Computed values

r2SCAN on r2SCAN+rVV10 geometries run on adsorbate-free Ru (0001) facet, Ta atom (bonded to 4 N, and to Ru of the surface) of intact adsorbed Ta(NtBu)(NEt2)3, adsorbate coverage of 0.63 per nm² finished: Bader charge on Ta in the ground state = 2.09 e, Bader charge on core-ionised Ta, counting the hole's positive charge = 1.65 e, Bader electrons gained by the adsorbate upon core-hole creation (overestimates the charge transfer) = 1.09
r2SCAN on r2SCAN+rVV10 geometries run on adsorbate-free Ta (110) facet, surface Ta atom (bonded to H and 10 Ta; level with the adsorbate-free surface's top heavy atom; one of 2 alike) beside reacted GaEt3 (split into C2H5Ga (on Ta), C2H5 (on Ta), C2H4 (on Ta) and H (on Ta)), adsorbate coverage of 0.81 per nm² (remark: other products may be lower) finished: Bader charge on Ta in the ground state = 0.07 e, Bader charge on core-ionised Ta, counting the hole's positive charge = -0.63 e, spread of the Ta 4f7/2 initial-state shifts across like atoms (highest minus lowest) = 0.15 eV
r²SCAN run on single interstitial Ta atom in a-Al2O3, charge +4 e, most stable site in each amorphous cell, cell-averaged (remark: a learned potential made the glass) finished: Bader charge of Ta = 2.55 e, total spin magnetic moment = 1 Bohr magnetons
r2SCAN on r2SCAN+rVV10 geometries run on distorted form of the adsorbate-free c-TaN(100) surface, surface Ta atom (bonded to 5 N, and to Co of the adsorbate; 0.6 Å below the adsorbate-free surface's top heavy atom; one of 2 alike) beside intact adsorbed CoCp2, adsorbate coverage of 0.65 per nm² (remark: the thin slab distorts; the surface is metastable, as it has a lower form; partly dissociated, with a bond stretched by over 18%) finished: Bader charge on Ta in the ground state = 1.81 e, Bader charge on core-ionised Ta, counting the hole's positive charge = 1.30 e, spread of the Ta 4f7/2 initial-state shifts across like atoms (highest minus lowest) = 0.07 eV
r²SCAN run on AlIr (space group Pm-3m), Ta(Al) finished: Bader charge on Ta = 1.71 e, Ta magnetic moment = 0 Bohr magnetons, relaxation volume = 8.5 Å3, minimum Ta-Ir distance = 2.62 Å, minimum Ta-Al distance = 3.03 Å
r²SCAN run on ZrSi2 (space group Cmcm), Ta hopping between interstitial positions, with b the longest axis and c the shortest finished: tantalum Bader net charge in the minimum-energy state = 0.16 e, μ(Ta) in the lowest-energy state = 0 Bohr magnetons, relaxation volume in the lowest-energy state = 29.4 Å3, shortest Ta-Si distance in the lowest-energy state = 2.38 Å, shortest Ta-Zr distance in the lowest-energy state = 2.87 Å
r²SCAN run on TaN(001)/amorphous Al2O3/TaN(001) with an excess of 4.8 O atoms nm⁻², Ta atom (bonded to 1 O at 2.02 Å and 5 N at 2.14 to 2.34 Å; bonded to the added O; 4.3 Å into the electrode from the electrode's other outer plane) at interstitial O (3.3 Å into the electrode from the electrode's outer plane) in a stack (remark: one small model of the interface; the stack has a lower, rebuilt form; includes a wider rearrangement of the stack) finished: Bader charge on Ta in the ground state = 1.78 e
r²SCAN run on TiSi (space group Pnma), Ta hopping between interstitial positions, axes b < c < a finished: tantalum Bader net charge in the minimum-energy state = 0.58 e, μ(Ta) in the lowest-energy state = 0.04 Bohr magnetons, relaxation volume in the lowest-energy state = 26.4 Å3, shortest Ta-Si distance in the lowest-energy state = 2.49 Å, shortest Ta-Ti distance in the lowest-energy state = 2.58 Å
r2SCAN on r2SCAN+rVV10 geometries run on low-cristobalite SiO2 (101) facet carrying trimethylsilyloxy groups at 2.4/nm² and OH at 2.4/nm², Ta atom (bonded to 5 F, and to O of the surface) of intact adsorbed TaF5, adsorbate coverage of 0.61 per nm² (remark: one of several forms of this termination) finished: Bader charge on Ta in the ground state = 3.14 e
r²SCAN run on Ta_Ti in a-Ti35Al15N50, mean of the per-site values (remark: a learned potential made the glass) finished: Bader charge of Ta = 1.89 e, atomic volume of Ta from Bader analysis = 13.7 Å3, μ(Ta) = 0 Bohr magnetons, d_min(Ta–X), X = any neighbouring atom = 1.99 Å